Simulation summary

With LDA, we obtain for P(N) (site 2 of 2) in MoSc₅N₆ (C2/m, no. 12) (1 out of 18) (remark: doubtful: it includes the strain energy of another functional's geometry) a substitutional energy of 4.07 eV.
Calculations on Ti(Sr) in strontium orthostannate (Sr₂SnO₄) (Cmce, no. 64) (1 out of 8) with SevenNet-l3i5 (machine-learned potential) yield a substitutional energy of 0.69 eV.
With HSE06, we obtain for Pb substituting for Al in SrScPd2Al (I-4m2) (1 in 5) a substitutional energy of 0.39 eV.
Calculations on Cd substituting for Zn (next to 4 Ca and 4 La) in CaLa2Zn3 (P4/mmm) (1 in 12) with r²SCAN+SOC (remark: doubtful: it includes the strain energy of another functional's geometry) yield a substitutional energy of -0.17 eV.
Calculations on Na(K) in Mg₂KRbH₆ (P4/mmm, no. 123) (1 out of 4) with r²SCAN+SOC yield a substitutional energy of 0.49 eV.
With mBEEF, we obtain for Zr(V) in CsCl-type RuV (1 out of 16) (remark: doubtful: it includes the strain energy of another functional's geometry) a substitutional energy of -0.13 eV.
With MACE-MPA-0 (machine-learned potential), we obtain for Ge(Zn) (site 1 of 2) in Ta₂Zn₃O₈ (C2/c, no. 15) (1 out of 6) a substitutional energy of 1.68 eV.
Calculations on Sb(Se) (4-fold site) in Cd₃PbSe₂Te₂ (Cm, no. 8) (1 out of 8) with PBEsol yield a substitutional energy of 1.69 eV.
Calculations on Te(Se) (site 4 of 4) in Ga₃Se₂S (P3m1, no. 156) (1 out of 12) with LDA (remark: doubtful: it includes the strain energy of another functional's geometry) yield a substitutional energy of 0.67 eV.
Calculations on Ga substituting for Al (site 1 of 3) in Ag5Al3 (R3m) (1 in 12) with OFR2 (remark: doubtful: it includes the strain energy of another functional's geometry) yield a substitutional energy of 0.15 eV.
Calculations on Pd(Si) (site 2 of 2) in iron disilicide (FeSi₂) (Cmce, no. 64) (1 out of 16) with PBEsol yield a substitutional energy of 2.14 eV.
Calculations on Cr(Nb) in WNbTa₂C₃ (R3m, no. 160) (1 out of 4) with SCAN+rVV10 (remark: doubtful: it includes the strain energy of another functional's geometry) yield a substitutional energy of 1.86 eV.
Calculations on Ti(Cr) in CrTa₂B₂ (P4/mbm, no. 127) (1 out of 6) with rMS-RPBEl (remark: doubtful: it includes the strain energy of another functional's geometry) yield a substitutional energy of 0.22 eV.
With SevenNet-0 (machine-learned potential), we obtain for Ru(Pd) in A15 PdV₃ (1 out of 8) a substitutional energy of -0.63 eV.
With r2SCAN, we obtain for Fe(Ni) in Ga₂CuNiIr₄ (P4/mmm, no. 123) (1 out of 4) a substitutional energy of -0.72 eV.
Calculations on Si(As) (site 1 of 4) in AlIn₅N₂As₄ (P3m1, no. 156) (1 out of 12) with PBEsol yield a substitutional energy of 1.16 eV.
With r2SCAN, we obtain for Ag(Cu) (site 2 of 3) in Zn₄Cu₃Ti (P4/mmm, no. 123) (1 out of 12) a substitutional energy of 0.31 eV.
Calculations on Pb(Si) in Mn5Si3-type Y₅Si₃ (1 out of 12) with r²SCAN+SOC (remark: doubtful: it includes the strain energy of another functional's geometry) yield a substitutional energy of 0.27 eV.
Calculations on Pb(Sb) (4-fold site) in Cu₂LaSb₂ (Cmme, no. 67) (1 out of 12) with r2SCAN yield a substitutional energy of 0.29 eV.
Calculations on Rh(Os) (site 2 of 2) in osmium disilicide (OsSi₂) (Cmce, no. 64) (1 out of 8) with rVV10 (remark: doubtful: it includes the strain energy of another functional's geometry) yield a substitutional energy of 0.47 eV.
With rVV10, we obtain for Cl(S) in 2H-niobium disulfide (P6₃/mmc, no. 194) (1 out of 16) a substitutional energy of -0.80 eV.
With PET-MAD-S 1.6+D3(BJ) (machine-learned potential), we obtain for Ge(P) in copper selenophosphate (Cu₃PSe₄) (I4̄2m, no. 121) (1 out of 4) a substitutional energy of -0.81 eV.
Calculations on In(Ga) (2-fold site) in Ga₉Ni₂Sr (P6/mmm, no. 191) (1 out of 18) with PET-OMAD-S (machine-learned potential) (remark: doubtful: the cell's symmetry or starting geometry may have kept it from a lower structure) yield a substitutional energy of 0.66 eV.
Calculations on Mo(Sn) in fluorite-type Sn₂Pt (Fm3̄m, no. 225) (1 out of 16) with r2SCAN (remark: doubtful) yield a substitutional energy of 1.52 eV.